At the PBEsol level, HfTi$_{2}$IrSi$_{4}$ [Pm] (+2.4% biaxial strain in the (001) plane) shows an average DOS within approximately ±0.2 eV of the Fermi level of 0.505 states/eV per atom.
According to SCAN, NbC (niobium monocarbide) [F$\bar{4}$3m] has an average DOS within approximately ±0.2 eV of the Fermi level of 0.411 states/eV per atom and a ⟨v$_{F}$⟩ of 6.182 10⁵ m/s.
At the PBEsol level, Ta$_{2}$NbW$_{2}$C$_{5}$ [R$\bar{3}$m] (-3% biaxial strain in the (0001) plane) (remark: doubtful) shows an average DOS within approximately ±0.2 eV of the Fermi level of 0.363 states/eV per atom.
According to PBEsol, B32 lithium aluminide (at 2.5 GPa) has an average DOS within approximately ±0.2 eV of the Fermi level of 0.175 states/eV per atom and a ⟨v$_{F}$⟩ of 5.500 10⁵ m/s.
At the r²SCAN level, YHg [Pm$\bar{3}$m] (+1% biaxial strain in the (001) plane) shows an average DOS within approximately ±0.2 eV of the Fermi level of 0.759 states/eV per atom, a ⟨v$_{F}$⟩ of 4.819 10⁵ m/s, a strain-induced change in total energy of 1.596 meV/atom and a mean biaxial stress (tension positive) of 0.936 GPa.
According to PBE, a free-standing 2D crystal of HfPbSe$_{2}$Te$_{2}$ has an average DOS within approximately ±0.2 eV of the Fermi level of 0.399 states/eV per atom.
At the PBEsol level, NbTi$_{2}$MoN$_{4}$ [P4/mmm] (at 4 GPa) shows an average DOS within approximately ±0.2 eV of the Fermi level of 0.523 states/eV per atom.
According to PW91, TaMo2 [I4/mmm] has an average DOS within approximately ±0.2 eV of the Fermi level of 0.433 states/eV per atom.